Calculated properties

hybrid DFT (HSE06) predicts that substitutional Au complexed with substitutional S in diamond cubic Si [Fd-3m, No. 227] (lowest-energy configuration for each charge state) (remark: the spin is unsure) has a relaxation volume ΔV_rel of the +1 charge state, Fermi energy at the valence band edge of 3.3 Å³, a relaxation volume (charge state +1, electron reservoir at the CBM) of 0.4 Å³, a biaxial strain coefficient of the formation energy ((001) plane, tensile strain positive) in charge state +1, Fermi energy at the valence-band maximum of -25 meV/%, a rate of change of the formation energy with uniaxial-stress tensile strain along [110], q = +1, Fermi energy at the valence band edge, lowest value over orientations of -42 meV/% and a maximum strain derivative of the defect formation energy over orientations, uniaxial tension along [110], charge state +1, Fermi level at the VBM of 18 meV/%.
rev-vdW-DF2 gives the band of the twist of CH2 bonded to C and Ru (mixed with the rock of CH2 bonded to C and Ru; the lower in wavenumber of 2 such; one mode per cell) at the reacting site after the step Ru(dmbd)(CO)3 → Ru(dmbd)(CO)2* + CO* (dmbd = 2,3-dimethylbutadiene) on bare Al(111) (1.1 nm² cell) (remark: not checked against measurements; the product may have lower forms) an absolute IR intensity A per cell (E-field perpendicular to the surface) of 0.3 km/mol.
HSE06-D3(BJ)//r²SCAN+rVV10 predicts that the reaction AsH2* + H* → AsH* + H2(g) (elimination from an adsorbed fragment; the group's H leaves with the other site's H, and its As atom bonds to that site) at two bonded surface atoms (Al-AsH2 and As-H) on otherwise clean AlAs(110) (1.36 nm² cell) (remark: not checked against measurements) has a reaction energy with products at infinite separation of 0.56 eV.
DFT (r2SCAN) gives a N self-interstitial complexed with a N self-interstitial in wurtzite GaN (charge 0, C1 symmetry, local vibrational mode: the 5th highest of 7 found about its light atoms, shared by the defect's N and N, in a phonon gap) (remark: its lab check passed, but had no case like this) a harmonic wavenumber shift Δν for double ¹⁵N-for-¹⁴N substitution of the defect's two nitrogen atoms of -8.8 1/cm and a harmonic wavenumber shift on replacing a nearby ¹⁴N with ¹⁵N of -5.7 1/cm.
transition-state theory on PBE0-D3(BJ) on r²SCAN+rVV10 geometries predicts that one H2O molecule in amorphous La2Si2O7 (remark: not checked against measurements; a learned potential made the glass; may hold only below about 10^-4 Pa; for the intact gas, which may also react with the glass; uncertain by an order of magnitude or more; a real film may be far more permeable; in some cells what the saddle joins is unconfirmed, or the barrier is only a lower bound for its path, or a lower path may be missing) has a log10 permeability in mol/(m s Pa) at 25 °C (dilute-gas limit, median of 5 cells) of -30.8.
G0W0@ωB97X-D3(BJ)//ωB97X-D3(BJ) predicts that gaseous C2H (name: ethynyl radical) (remark: not checked against measurements) has a binding energy of occupied level 1, counted from the highest, with levels of like energy grouped of 11.7 eV, a binding energy of occupied level 2, counted from the highest, with levels of like energy grouped of 12.2 eV, a binding energy of occupied level 3, counted from the highest, with levels of like energy grouped of 14.6 eV, a binding energy of occupied level 4, counted from the highest, with levels of like energy grouped of 18.8 eV, a binding energy of occupied level 5, counted from the highest, with levels of like energy grouped of 24.6 eV and a binding energy of occupied level 6, counted from the highest, with levels of like energy grouped of 25.2 eV.
DFT (r2SCAN) gives an O atom (bonded to 2 In and 1 Ga; 3.06 Å from the defect) at an O vacancy holding one H (charge -1; as H on metal; the missing O was bonded to 4 In; nearest metals In at 2.0 Å, In at 2.1 Å, In at 2.3 Å, In at 2.4 Å and In at 3.8 Å) in amorphous In-Ga oxide (In:Ga = 1:1) (remark: not checked against measurements; a learned potential made the glass; it may ionize in a larger cell; metals trap two of the electrons, and in HSE06 such forms are almost never as stable as charge +1; without the cell's charged background, about 0.2 eV higher per unit of positive charge; with the core hole its sign may differ) a ΔEB(O 1s, initial state) with respect to the pristine-film O average of -0.24 eV and an O 1s binding energy shift without final-state effects, relative to the same atom in the absence of the defect of 0.05 eV.
LC-ωPBE predicts that a Ge dangling bond (backed by two Si and one Ge) near the interface of SiO2 on relaxed Si0.75Ge0.25(001) (1.4 Å into the Si0.75Ge0.25 from interface 1, total charge 0, reaction: Ge• + H2O → Ge-OH + H) (remark: one path at one site in one model; the bonds that change differ from those named; the released atom ends up bonded, not free; more than one step, with one saddle converged; not checked against measurements) has an ETS relative to neutral DB + H2O(g) of 2.20 eV.
r²SCAN with HSE06 band edges predicts that B at an interstitial site in monoclinic HfO2 (dopant-favourable growth limit, μ_B − μ_B(elemental) = -0.17 eV) (remark: a lower state may be missing; not checked against measurements) has an energy of formation for net charge -3 with the electron chemical potential at the VBM of 18.80 eV.
ωB97M-V/SMD//B3LYP-D4 gives the reaction Ge(OH)F2-GeH3 + H2O (Ge-Ge cleavage, aqueous, Ge cluster model) (pure water, 3 explicit water molecules added, via the associative pathway) (remark: this method missed its lab check) an Eel(reactant complex) − Eel(separated reactants) of -32.1 kJ/mol, an Eel(TS1) − Eel(separated reactants) for Ge–O bond formation with H transfer of 0.4 kJ/mol, an electronic energy change from the separated reactants to the first intermediate (adduct) of -28.2 kJ/mol, an electronic energy change from the separated reactants to the second transition state, in which the Ge–Ge bond is cleaved of 132.2 kJ/mol, an Eel(INT2, bond cleaved, new group on the center) − Eel(separated reactants) of 135.2 kJ/mol and a relative electronic energy of TS3 (H transfer, separated reactants set to zero) of 138.0 kJ/mol.
r²SCAN+rVV10 gives the band of the bend of GeH bonded to three Ge (8 modes per cell) at the reacting site after the step Ge-H* + Hf(NEtMe)4 → Ge-Hf(NEtMe)3* + HNEtMe on Ge(100)-(2×1):H with one H bonded to each Ge of every dimer (lateral cell size 1.3 nm²) (remark: not checked against measurements; the product may have lower forms) an absolute IR intensity A per cell (E-field perpendicular to the surface) of 1.6 km/mol.
HSE06 on r²SCAN geometries gives an O atom (bonded to 4 In; 3.97 Å from the defect) at interstitial H (charge -1; as H on metal; nearest metals In at 1.8 Å, In at 2.6 Å, In at 2.9 Å, In at 3.0 Å and In at 3.1 Å) in amorphous phase of In-Ga-Zn-O with 10:1:1 cation stoichiometry (remark: such values missed their lab check; a learned potential made the glass; the structure isn't a minimum in HSE06; usually not the lowest form at this charge) a ¹⁷O quadrupole coupling C_Q (eQV_zz/h) of -1.60 MHz.
LAK on r²SCAN geometries gives an O atom (bonded to 2 Ga and 1 Zn; to 2 Ga without the defect; 3.16 Å from the defect) at interstitial H (charge -1; as H on metal; nearest metals Ga at 1.5 Å, Zn at 2.3 Å, Ga at 3.1 Å, Ga at 3.2 Å and Ga at 3.2 Å) in amorphous In-Ga-Zn oxide (In:Ga:Zn = 1:2:1) (remark: such values missed their lab check; a learned potential made the glass; usually not the lowest form at this charge) a ¹⁷O quadrupole coupling C_Q (eQV_zz/h) of -4.69 MHz.
r²SCAN+rVV10//rev-vdW-DF2 gives Al(N(CH3)2)2I adsorbed on Al/Cu-terminated η2-CuAl(001) (axes b < c < a) (remark: the same calculation in rev-vdW-DF2 missed its lab check on binding energies) an adsorption free energy in the harmonic approximation at 200 °C and 10 Pa of -1.75 eV, an adsorption free energy in the harmonic approximation at 300 °C and 10 Pa of -1.42 eV and an adsorption free energy in the harmonic approximation at 400 °C and 10 Pa of -1.09 eV.
hybrid DFT (HSE06) gives C at the Al position complexed with Zr at the Al position in corundum (Al2O3) (charge +1, spin 1/2, about C3 symmetry, nucleus: O with 4 Al at 1.84 to 2.00 Å, 3.86 Å from the atom with the most spin, mean of 3 alike) (remark: this charge is never the stable one) a Fermi contact hyperfine coupling a_iso of ¹⁷O of -6.23 MHz, a ¹⁷O anisotropic HFCC A_aniso (A∥ = A_iso + 2A_aniso) of -0.79 MHz, an electric quadrupole interaction constant eQV_zz/h of O-17 of 2.64 MHz, an asymmetry parameter η of 0.56, a Voronoi spin population of the atom of 0.005 electrons and a Ns↑ − Ns↓ in the atom's PAW sphere of 0.001 electrons.
HSE06 ΔSCF on r²SCAN+rVV10 geometries gives a surface Ga atom (bonded to 3 O, and to Cl of the adsorbate; 0.1 Å above the adsorbate-free surface's top heavy atom; Ga-O 1.81 to 1.91 Å, Ga-adsorbate Cl 2.22 Å) beside reacted ZrCl4 (split into Cl3Zr (on Ga and O) and Cl (on Ga)) on clean β-Ga2O3(010) slab (at a coverage of 0.73/nm²) (remark: its lab check passed, but had no case like this; the surface is metastable, as it has a lower form; its calibration, in a metal, may not carry over; other products may be lower) a Ga 2p3/2 binding energy (referenced to the vacuum level of the adsorbate-free surface, calibrated to one measured line) of 1123.89 eV.